Calculated properties

| formula | symmetry | system | theory | remark | result |
|---|---|---|---|---|---|
| tetragonal Ta$_{2}$Nb$_{2}$CN$_{3}$ | I4/mmm | at 10 GPa | DFT (r2SCAN) | - | electronic density of states near the Fermi level (within about 0.2 eV) 0.419 states/eV per atom |
| L12 PdFe$_{3}$ | - | - | DFT (PBE) | - | electronic density of states near the Fermi level (within about 0.2 eV) 1.117 states/eV per atom; electron spin polarization in an energy window around E$_{F}$ -76.24 %; isotropic shear modulus μ (Hill approximation) 20.64 GPa; Hill-averaged Young's modulus 59.39 GPa; single-crystal elastic constant C11 166.1 GPa; single-crystal elastic constant C12 159.6 GPa |
| trigonal PbTiNAs | P3m1 | - | DFT (r2SCAN) | - | electronic density of states near the Fermi level (within about 0.2 eV) 0.416 states/eV per atom; avg. Fermi velocity v$_{F}$ 7.577 10⁵ m/s |
| Ga2SeTe2 | R-3m | - | PBE+D3 | - | electronic density of states near the Fermi level (within about 0.2 eV) 0.388 states/eV per atom |
| Ca2HgH6 | I4/mmm | - | AM05 | - | electronic density of states near the Fermi level (within about 0.2 eV) 0.077 states/eV per atom |
| orthorhombic Ru$_{2}$CoRh | Pmm2 | - | WC | not the ground state | electronic density of states near the Fermi level (within about 0.2 eV) 1.179 states/eV per atom; avg. Fermi velocity v$_{F}$ 3.428 10⁵ m/s; electron spin polarization in an energy window around E$_{F}$ 5.09 %; max. atomic spin moment m$_{s}$ 0.902 Bohr magnetons |
| PbBi5 | P-62m | at 4.5 GPa | DFT (PBE) | doubtful | electronic density of states near the Fermi level (within about 0.2 eV) 0.527 states/eV per atom |
| tetragonal cupric sulfide | P4$_{2}$/mmc | - | DFT (r2SCAN) | - | electronic density of states near the Fermi level (within about 0.2 eV) 0.392 states/eV per atom; avg. Fermi velocity v$_{F}$ 6.242 10⁵ m/s |